Calculations on HfTiCN [R3m] with r2SCAN (remark: doubtful: it includes the strain energy of another functional's geometry) yield a formation energy of -1.56 eV per atom.
With r2SCAN, we obtain for orthorhombic ZnTe2O5 [Pbcn] a formation energy of -1.21 eV per atom.